Formula & Method & Remark & Allen-Feldman thermal conductivity at 300 K [W/m·K] & Thermal diffusivity at 300 K [mm²/s] \\
\hline
melt-quenched amorphous Ge–Te–Se (16 at.% Ge, 9 at.% Te and 75 at.% Se) & r2SCAN+rVV10 & a learned potential made the glass; this method failed its lab check; its conductivities tend to be low & 0.132 & 0.105 \\
melt-quenched amorphous TaNbZrHfO$_{x}$ (Ta:Nb:Zr:Hf = 54:21:15:10) & r2SCAN+rVV10 & a learned potential made the glass; this method failed its lab check; its conductivities tend to be low & 0.740 & 0.325 \\
melt-quenched amorphous Ge–Te–Se (28 at.% Ge, 60 at.% Te and 12 at.% Se) & r2SCAN+rVV10 & a learned potential made the glass; this method failed its lab check; its conductivities tend to be low & 0.128 & 0.108 \\
amorphous Sn61Ge25In14 oxide & r2SCAN+rVV10 & a learned potential made the glass; this method failed its lab check; its conductivities tend to be low & 0.792 & 0.321 \\
melt-quenched amorphous HfAlZnO$_{x}$ (Hf:Al:Zn = 49:40:11) & r2SCAN+rVV10 & a learned potential made the glass; this method failed its lab check; its conductivities tend to be low & 0.857 & 0.333 \\
amorphous Si49Al32P19 oxide & r2SCAN+rVV10 & a learned potential made the glass; this method failed its lab check; its conductivities tend to be low & 0.885 & 0.502 \\
melt-quenched amorphous Si$_{0.761}$N$_{0.239}$:H (8 at.% H, density 2.144 g/cm³) & r2SCAN+rVV10 & a learned potential made the glass; this method failed its lab check; its conductivities tend to be low & 0.641 & 0.394 \\
amorphous Si2N2O & r2SCAN+rVV10 & a learned potential made the glass; this method failed its lab check; its conductivities tend to be low & 1.26 & 0.631 \\